Computed values

According to phonons alone in PBEsol, with the spins held in order, at 300 K, dimanganese arsenide (space group P4/nmm) (remark: relaxed again to an a axis 7% shorter than its try's) has an intrinsic (phonon-limited) resistivity ρ at 300 K of 169.01 μΩ-cm and a phonon-limited electron MFP at 300 K of 2.2 nm.